HSE06 (partly with r2SCAN force constants) + T-matrix and Boltzmann transport gives As_{In} in zinc blende indium phosphide in F4̄3m, cubic (charge state +1, 1 unpaired electron, free-carrier scattering neglected) (remark: the same calculation in r2SCAN missed its lab check on dopants that give free carriers; the defect's scattering is probably a little low; leaves out scattering by the defect's spin or reorientation; from a small supercell, whose images affect the defect strongly) a defect concentration n_d that lowers κ_L by 10% at 300 K of 9.7e+17 per cm³ and a defect concentration n_d that lowers κ_L by 50% at 300 K of 2e+19 per cm³. PBEsol (partly with r2SCAN force constants) + T-matrix and Boltzmann transport gives Sr_{In} in indium gallium zinc oxide in R3m, rhombohedral (modeled as ordered, net charge -1 per defect, ignoring phonon scattering by free carriers, mean over all directions) (remark: the same calculation in r2SCAN missed its lab check on dopants that give free carriers; the defect's scattering is probably a little low; the real, disordered material conducts heat much less well) a defect concentration n_d that lowers κ_L by 10% at 300 K of 1.8e+20 per cm³. HSE06 (partly with r2SCAN force constants) + T-matrix and Boltzmann transport gives C_{Se} in cubic zinc selenide (defects of charge -2, ignoring scattering from mobile carriers) (remark: the same calculation in r2SCAN missed its lab check on dopants that give free carriers; the defect's scattering is probably a little low) a defect concentration n_d that lowers κ_L by 10% at 300 K of 2.6e+19 per cm³ and a defect concentration n_d that lowers κ_L by 50% at 300 K of 5e+20 per cm³. PBEsol (partly with r2SCAN force constants) + T-matrix and Boltzmann transport gives V on Ga's site in beta-Ga2O3 in C2/m (octahedral Ga site, charge +2, no free-carrier scattering, averaged over directions) (remark: the same calculation in r2SCAN missed its lab check on dopants that give free carriers; the defect's scattering is probably a little low; the change in the bonds probably reaches beyond the atoms calculated) a defect concentration n_d that lowers κ_L by 10% at 300 K of 3.9e+19 per cm³ and a defect concentration n_d that lowers κ_L by 50% at 300 K of 6.7e+20 per cm³. r2SCAN + T-matrix and Boltzmann transport predicts that Cᵢ in B1 magnesium oxide (defects of charge +4, ignoring scattering from mobile carriers) (remark: this method missed its lab check on dopants that give free carriers; the defect's scattering is probably a little low) has a defect concentration n_d that lowers κ_L by 10% at 300 K of 1.4e+19 per cm³ and a defect concentration n_d that lowers κ_L by 50% at 300 K of 1.8e+20 per cm³. r2SCAN + T-matrix and Boltzmann transport predicts that Wᵢ in cubic boron arsenide in F4̄3m, cubic (charge state q = 0) (remark: this method missed its lab check; rough, as a distortion around the defect is nearly unstable) has a defect concentration n_d that lowers κ_L by 10% at 300 K of 1.9e+17 per cm³ and a defect concentration n_d that lowers κ_L by 50% at 300 K of 2e+18 per cm³. r2SCAN + T-matrix and Boltzmann transport predicts that interstitial F in zinc-blende GeSi in F-43m (ordered model, charge +1, no free-carrier scattering) (remark: this method missed its lab check on dopants that give free carriers; the real, disordered material conducts heat much less well; rough, as an atom is too loosely held to be harmonic; its structure depends on the supercell's size) has a defect concentration n_d that lowers κ_L by 10% at 300 K of 5.6e+18 per cm³ and a defect concentration n_d that lowers κ_L by 50% at 300 K of 8.9e+19 per cm³. r2SCAN + T-matrix and Boltzmann transport predicts that Cuᵢ in rutile tin dioxide (spin-1/2 defect with q = +2, phonon-electron scattering omitted, mean over crystal directions) (remark: this method missed its lab check on dopants that give free carriers; the defect's scattering is probably a little low; leaves out scattering by the defect's spin or reorientation) has a defect concentration n_d that lowers κ_L by 10% at 300 K of 1.5e+19 per cm³ and a defect concentration n_d that lowers κ_L by 50% at 300 K of 2e+20 per cm³. r2SCAN + T-matrix and Boltzmann transport predicts that Feᵢ in monoclinic zirconia in P2₁/c, monoclinic (orientation-averaged, defect charge +3, spin moment 3 μ_B, neglecting scattering by free electrons and holes) (remark: this method missed its lab check on dopants that give free carriers; the defect's scattering is probably a little low; leaves out scattering by the defect's spin or reorientation; the host's anharmonic force constants fit less well than usual) has a defect concentration n_d that lowers κ_L by 10% at 300 K of 4.3e+19 per cm³ and a defect concentration n_d that lowers κ_L by 50% at 300 K of 6.6e+20 per cm³. PBEsol (partly with r2SCAN force constants) + T-matrix and Boltzmann transport gives Feᵢ in alpha-alumina in R3̄c, rhombohedral (charge q = 0, 2S = 2, direction-averaged) (remark: the same calculation in r2SCAN missed its lab check; leaves out scattering by the defect's spin or reorientation; may not be converged in the phonon mesh) a defect concentration n_d that lowers κ_L by 10% at 300 K of 1.6e+19 per cm³ and a defect concentration n_d that lowers κ_L by 50% at 300 K of 2.5e+20 per cm³. HSE06 (partly with r2SCAN force constants) + T-matrix and Boltzmann transport predicts that Cᵢ in cubic gallium phosphide (charge state +1, 1 unpaired electron, free-carrier scattering neglected) (remark: the same calculation in r2SCAN missed its lab check on dopants that give free carriers; the defect's scattering is probably a little low; leaves out scattering by the defect's spin or reorientation; from a small supercell, whose images affect the defect strongly) has a defect concentration n_d that lowers κ_L by 10% at 300 K of 1.7e+18 per cm³ and a defect concentration n_d that lowers κ_L by 50% at 300 K of 3.1e+19 per cm³. r2SCAN + T-matrix and Boltzmann transport gives Fe_{Si} in 4H-silicon carbide (4H structure, defect on Si_h with net charge +2 and 2 unpaired electrons, carrier scattering not included, mean over crystal directions) (remark: this method missed its lab check on dopants that give free carriers; the defect's scattering is probably a little low; leaves out scattering by the defect's spin or reorientation) a defect concentration n_d that lowers κ_L by 10% at 300 K of 6.7e+18 per cm³ and a defect concentration n_d that lowers κ_L by 50% at 300 K of 1.3e+20 per cm³. r2SCAN + T-matrix and Boltzmann transport predicts that V_Zn in sphalerite zinc telluride (defects of charge -2, ignoring scattering from mobile carriers) (remark: this method missed its lab check on dopants that give free carriers; the defect's scattering is probably a little low; a lower structure may have been missed; this charge state may not be the stable one) has a defect concentration n_d that lowers κ_L by 10% at 300 K of 1e+19 per cm³ and a defect concentration n_d that lowers κ_L by 50% at 300 K of 1.4e+20 per cm³. r2SCAN + T-matrix and Boltzmann transport predicts that Pt on Zn's site in wurtzite ZnO in P63mc (charge -1, 1 unpaired electron, Pt relaxed off the site, no free-carrier scattering, averaged over directions) (remark: this method missed its lab check on dopants that give free carriers; the defect's scattering is probably a little low; leaves out scattering by the defect's spin or reorientation) has a defect concentration n_d that lowers κ_L by 10% at 300 K of 4e+18 per cm³ and a defect concentration n_d that lowers κ_L by 50% at 300 K of 6.2e+19 per cm³.